Crystal & Theory & Remark & E_a relative to separately adsorbed reactants [eV] \\
\hline
H2O(a) + O(a) → 2 OH(a) step at the rhodium (100) surface & rev-vdW-DF2 & this method missed its lab check; the saddle is mainly another motion than the bond's breaking; the top lies below the separated reactants or products & -0.07 \\